{"formula": "reaction SiFBrI(g) → SiFBr(g) + I(g)", "xc": "CCSD(T)//ωB97X-D3(BJ)", "remark": "not checked against measurements", "dissociation energy at 0 K [eV]": 1.23}
{"formula": "rutile SnO2", "sg": "P42/mnm", "case": "As on Sn's site, charge +1, no free-carrier scattering, 1e20 defects/cm³, averaged over directions", "xc": "HSE06 (partly with r2SCAN force constants) + T-matrix and Boltzmann transport", "remark": "the same calculation in r2SCAN missed its lab check on dopants that give free carriers; the defect's scattering is probably a little low", "thermal conductivity (lattice part, 200 K) [W/m-K]": 64.4, "thermal conductivity (lattice part, 400 K) [W/m-K]": 29.9, "thermal conductivity (lattice part, 600 K) [W/m-K]": 19.5}
{"formula": "the aqueous cleavage of the Si-O bond of Si(OH)3-OSiH3 (a cluster model of SiO2) by acetic acid", "case": "3 further explicit waters, etchant at 1 mol/L, an alternative to the lowest path found, associative path", "xc": "LC-ωPBE-D3(BJ)/SMD//B3LYP-D4", "remark": "this method missed its lab check", "Gibbs free energy barrier at 25 °C (largest rise from the reactants or any preceding minimum) [kJ mol⁻¹]": 85.7}
{"formula": "α-cristobalite SiO2(101) with 4.9 single silanols per nm²", "case": "reaction O-Mo(NMe2)3* → O-MoH(NMe2)2* + MeN=CH2 (β-hydride elimination; following O-H* + Mo(NMe2)4 → O-Mo(NMe2)3* + HNMe2; the grafted Mo is bonded to one O of the surface), 1.63 nm² cell", "xc": "r2SCAN+rVV10", "remark": "not checked against measurements", "ΔE_rxn (adsorbed products, before desorption) [eV]": 0.50}
{"formula": "N-decorated O vacancy near the interface of amorphous Al2O3 on amorphous InGaZnO4", "case": "a-InGaZnO4 side of interface 1, d = 2.4 Å", "xc": "hybrid DFT (HSE06)", "remark": "one site in one model; this method missed its lab check", "isotropic HFCC (14N) of the atom with the largest spin population, charge state +2 [MHz]": 39.2}
{"formula": "HfO2(-111) (monoclinic, hydroxylated, terminal OH 2.3/nm², bridging OH 2.3/nm², H2O 2.3/nm²)", "case": "band of the wag of OH2 bonded to Hf (mixed with the rock of OH2 bonded to Hf; bend of OH bonded to two Hf; the lower in wavenumber of 2 such; one mode per cell), cell covering 1.3 square nanometres", "xc": "rev-vdW-DF2", "remark": "such values missed their lab check in r2SCAN+rVV10", "band position (harmonic approximation) [1/cm]": 706}
{"formula": "dissociative ionization of gaseous W(CO)5(PH3) to W(CO)5⁺ + PH3 + 2e⁻ by electron impact", "xc": "ωB97M-V//ωB97X-D3(BJ)", "remark": "not checked against measurements; far from the other functionals", "thermochemical threshold at 0 K [eV]": 9.54}
{"formula": "gas-phase protonolysis TS for SiF4 + HCOOH → SiF3OCHO + HF", "case": "on the singlet potential energy surface", "xc": "ωB97X-D3(BJ)", "bond-forming H···F distance [Å]": 1.07, "Mayer bond order of the developing hydrogen–fluorine bond": 0.61}
{"formula": "SiBr3CH3/TaSi2(10-12) (Si-terminated)", "xc": "optB88-vdW//rev-vdW-DF2", "remark": "the same calculation in rev-vdW-DF2 missed its lab check", "adsorption energy E_ads (negative = bound) [eV]": -0.64, "E_form using CH4, SiH4, HBr and H2 gases as references [eV]": -2.96}
{"formula": "gas-phase dissociation TiF4(C2H4)⁺ (in loosely held pieces) → TiF3(C2H4) + F⁺", "xc": "ωB97M-V//ωB97X-D3(BJ)", "remark": "not checked against measurements", "dissociation energy at 0 K [eV]": 12.54}
{"formula": "nickel disilicide (NiSi2)", "sg": "Fm-3m, No. 225", "case": "off-center O on Si's site", "xc": "RPBE", "remark": "not checked against measurements; the real crystal may never be dilute in its defects", "relative formation energy of O (most stable site = 0) under extreme Ni-rich conditions, at which a native defect forms at no energy cost [eV]": 0.09, "relative formation energy of O (most stable site = 0) under extreme Si-rich conditions, at which a native defect forms at no energy cost [eV]": 1.67, "E_f − E_f,min for O sites at mid-range chemical potentials [eV]": 0.68}
{"formula": "(01-12) facet of InF3", "case": "ligand transfer F* + SiHCl(CH3)2 → Cl* + SiHF(CH3)2, which hands Cl to a top In atom (originally bonded to 6 F), simulation cell with a 1.17 nm² cross-section parallel to the surface", "xc": "rev-vdW-DF2//r2SCAN+rVV10", "remark": "not checked against measurements", "adsorption energy before reaction (negative if bound) [eV]": -0.42, "E_rxn, isolated reactants to isolated products [eV]": -0.71, "reaction energy with products still adsorbed, relative to the separated reactants [eV]": -1.09, "E_des of the gaseous product [eV]": 0.38}
{"formula": "gaseous RuO2Br", "case": "name: bromodioxoruthenium", "xc": "ωB97M-V without VV10//ωB97X-D3(BJ)", "permanent dipole moment [D]": 0.51}
{"formula": "the gas-phase ion-pair formation e⁻ + MnCp(NH2) → MnCp⁺ + NH2⁻ + e⁻", "xc": "r2SCAN-D4//ωB97X-D3(BJ)", "remark": "not checked against measurements", "thermochemical threshold at 0 K [eV]": 9.42}
{"formula": "hydrogenated amorphous carbon (a-C:H) with 36% H (modelled as C96H54)", "case": "reaction C=C + HF → C(F)-CH of one molecule with one C=C bond, at one 1.37 Å bond picked for a low product, with the attacked C bonded to 1 H and 2 C, and the double bond's other C to 3 C at angles of 108° and 127° to the bond", "xc": "r2SCAN+rVV10", "remark": "this method missed its lab check on reaction energies; the glass is a bond-switching model", "ΔGr (T = 25 °C, pi = 1 bar for every gas) [eV]": -0.75, "ΔGr (T = 400 °C, pi = 1 bar for every gas) [eV]": -0.13, "ΔGr (T = 900 °C, pi = 1 bar for every gas) [eV]": 0.68}
{"formula": "Rh(211) with adsorbed cyclo-C(CHCH3)CHCHCHCH", "xc": "detailed balance with unit sticking on optB88-vdW//rev-vdW-DF2", "remark": "the same calculation in rev-vdW-DF2 missed its lab check on binding energies", "log10(kd/s⁻¹) for desorption at 200 °C": -18.7, "log10(kd/s⁻¹) for desorption at 300 °C": -12.2, "log10(kd/s⁻¹) for desorption at 400 °C": -7.6}
{"formula": "H3O⁺-assisted hydrolysis of Si(OH)F2–OSi(OH)3 (a cluster mimicking SiO2) at the Si–O bond in water", "case": "plus 3 explicit H2O, etchant conc. 1 M, proceeding associatively", "xc": "ωB97M-V/SMD//B3LYP-D4", "remark": "this method missed its lab check; probably too high, as the hydronium must stay beside the bond", "Gibbs free energy barrier at 25 °C (largest rise from the reactants or any preceding minimum) [kJ mol⁻¹]": 74.3, "log10 of the pseudo-first-order Eyring rate constant per bond in s⁻¹ at 25 °C and 1 mol/L etchant": -0.2, "common logarithm of the per-bond second-order rate constant k2 in L mol⁻¹ s⁻¹ (Eyring theory, 25 °C, infinite dilution)": -0.2}
{"formula": "amorphous Ga-Zn mixed oxide with a molar Ga-to-Zn ratio of 1:5", "case": "O atom (of a hydroxyl; neighbours Ga at 1.91 Å (which has 4 O), Zn at 2.02 Å (4 O), Zn at 2.21 Å (4 O); H at 1.015 Å; 1.01 Å from the defect) at interstitial H (charge -1; as a hydroxyl; nearest metals Zn at 2.2 Å, Ga at 2.3 Å, Zn at 2.5 Å, Zn at 2.6 Å and Zn at 2.7 Å)", "xc": "DFT (r2SCAN)", "remark": "not checked against measurements; a learned potential made the glass; metals trap two of the electrons, and in HSE06 such forms are almost never as stable as charge +1; includes a lasting rearrangement of the glass; without the cell's charged background, about 0.2 eV higher per unit of positive charge; with the core hole its sign may differ", "initial-state chemical shift of the O 1s binding energy from its mean in the defect-free film [eV]": 0.66, "initial-state ΔBE(O 1s) vs. the same atom without the defect [eV]": -0.11}
{"formula": "gas-phase fragmentation of NbO2⁺ to O⁺ and neutral NbO", "xc": "ωB97M-V//ωB97X-D3(BJ)", "remark": "not checked against measurements", "dissociation energy at 0 K [eV]": 12.41}
{"formula": "clean Ir(111)", "case": "O atom (bonded to C, and to Ir of the surface) of intact adsorbed acetone, at a coverage of 0.98/nm²", "xc": "RPBE ΔSCF on r2SCAN+rVV10 geometries", "remark": "not checked against measurements", "core-level O 1s binding-energy shift (relative to O bonded to C in gaseous acetone, after adding the adsorbate-free surface's work function) [eV]": -0.55}
{"formula": "heavily bromine-doped β-Ga2O3 (C2/m) with dopants occupying 2.78% of the oxygen sites (1.6×10²¹ atoms/cm³)", "case": "periodic array of neutral dopants, site beside 3 Ga (1 of them tetrahedral), at the undoped r2SCAN lattice, no spin-orbit coupling", "xc": "HSE06 on r2SCAN geometries", "remark": "not checked against measurements; forms that distort the whole host were lower", "rigid-band EF − E_CBM of the pure host at equal electron concentration [eV]": 1.371, "electronic density of states at EF from the undoped band structure, rigidly filled with the same number of conduction electrons [per eV per cm³]": 2.2e+21}
{"formula": "the gas-phase dissociation Se(NHMe)2 → Se(NHMe) + NHMe", "xc": "B2GP-PLYP-D3(BJ)//ωB97X-D3(BJ)", "remark": "not checked against measurements", "dissociation energy at 0 K [eV]": 2.05}
{"formula": "AlClI2* dissociation to AlI2* + Cl* on the Al3Sc(111) surface exposing both Al and Sc", "xc": "rev-vdW-DF2", "remark": "this method missed its lab check", "activation energy from the adsorbed reactant [eV]": 0.32, "TS energy vs. gas-phase reactant [eV]": -2.01}
{"formula": "MoOCl4 on clean anatase TiO2(101)", "case": "molecular adsorption, coverage 0.86 nm⁻²", "xc": "r2SCAN+rVV10", "remark": "partly dissociated, with a bond stretched by over 18%; at best metastable, as a reacted form is lower in r2SCAN+rVV10", "Bader charge on the adsorbate (net, positive for electron loss) [e]": -0.18, "adsorption-induced vacuum level shift [eV]": 0.52}